We ran LDA on Si₂CGe in P3m1 and found that its N(E) within ~0.4 eV of EF is 0.205 states/eV per atom.

When TaW₂N₃ in P31c is calculated with PBEsol, the N(E) within ~0.4 eV of EF is 0.451 states/eV per atom.

When a neutral Cl vacancy in Mg2CdPI2Cl in P4/mmm (28-atom cell) is calculated with PBE, the N(E) within ~0.4 eV of EF is 0.073 states/eV per atom.

When a Cu(Co) center in CoPtSi₄ in P4/mmm (1 in 4) is calculated with PBEsol, the N(E) within ~0.4 eV of EF is 0.217 states/eV per atom.

We ran r2SCAN on an As(Si) center (14-fold site) in ordered Zr₀.₅Ti₀.₅GeSi in C2 (1 in 12) and found that its N(E) within ~0.4 eV of EF is 0.313 states/eV per atom.

When Ti₂SnCN₂ in P3m1 is calculated with PW91, the N(E) within ~0.4 eV of EF is 0.254 states/eV per atom.

We ran PBEsol on CeNi₂GaAs in Fmm2 and found that its N(E) within ~0.4 eV of EF is 1.822 states/eV per atom.

We ran r2SCAN on a neutral Nᵢ center in Ni₃In₂S₂ shandite (28-atom cell) and found that its N(E) within ~0.4 eV of EF is 0.404 states/eV per atom.

We ran revTPSS on Nb substituting for Ti in C54 TiSi2 in Fddd (12.5% Nb) and found that its N(E) within ~0.4 eV of EF is 0.315 states/eV per atom.

We ran r2SCAN on Cu substituting for Ru (next to 8 Ga) in Ru6Ga5Al in Pmmm (16.7% Cu) (remark: doubtful) and found that its N(E) within ~0.4 eV of EF is 0.453 states/eV per atom.

We ran PBEsol on NiAs-type ZrTe and found that its N(E) within ~0.4 eV of EF is 0.413 states/eV per atom.

We ran PBE on a neutral Se vacancy in NbSe2 in P63/mmc (24-atom cell) (remark: doubtful) and found that its N(E) within ~0.4 eV of EF is 0.569 states/eV per atom.

When In substituting for Si (site 4 of 4) in MoSi2C3 in P3m1 (6.25% In) is calculated with PBEsol, the N(E) within ~0.4 eV of EF is 0.307 states/eV per atom.

We ran WC on an Al(Si) center (next to 4 Si) in Si₃C in P4̄m2 (16.7% Al) and found that its N(E) within ~0.4 eV of EF is 0.268 states/eV per atom.

When CdNi₃O₄ in Pm3̄m is calculated with PBEsol, the N(E) within ~0.4 eV of EF is 0.685 states/eV per atom, the spin polarization ratio near the Fermi energy is -38.07 % and the maximum spin magnetic moment on a single atom is 1.436 Bohr magnetons.

When a Pd(Pt) center in Pt (1 in 27) is calculated with PBEsol (remark: doubtful), the N(E) within ~0.4 eV of EF is 1.547 states/eV per atom.

We ran PBE on a B(C) center in TiC in P6₃/mmc (1 in 16) and found that its N(E) within ~0.4 eV of EF is 0.166 states/eV per atom.

We ran PBE on Sc₄CN₃ in Pm3̄m and found that its N(E) within ~0.4 eV of EF is 0.248 states/eV per atom.

When N substituting for O (site 1 of 4) in Ba2LaAg3O7 in Pmmm (7.14% N) is calculated with PBE, the N(E) within ~0.4 eV of EF is 0.347 states/eV per atom.

We ran PBEsol on Fe₄Co₂NiPd in Pmma and found that its N(E) within ~0.4 eV of EF is 1.128 states/eV per atom, its spin polarization ratio near the Fermi energy is -36.80 % and its maximum spin magnetic moment on a single atom is 2.618 Bohr magnetons.

We ran LDA on Mo₃W₃CoIr in R3 and found that its N(E) within ~0.4 eV of EF is 1.150 states/eV per atom, its spin polarization ratio near the Fermi energy is -5.65 % and its maximum spin magnetic moment on a single atom is 0.909 Bohr magnetons.

We ran LDA on ordered Hf₀.₅Zr₀.₅TaTe₄ in P2/m and found that its N(E) within ~0.4 eV of EF is 0.481 states/eV per atom.

When Mg₁₂Co₅Ni in C222 is calculated with PBEsol, the N(E) within ~0.4 eV of EF is 0.672 states/eV per atom, the spin polarization ratio near the Fermi energy is -29.64 %, the maximum spin magnetic moment on a single atom is 1.091 Bohr magnetons and the enthalpy of mixing ΔH_mix from the P6222 end members Mg₂Ni and Mg₂Co is 6.372 meV per atom.

When HfTaTi₂O₈ in Cmm2 is calculated with r2SCAN (remark: doubtful), the N(E) within ~0.4 eV of EF is 0.301 states/eV per atom and the spin polarization ratio near the Fermi energy is 80.93 %.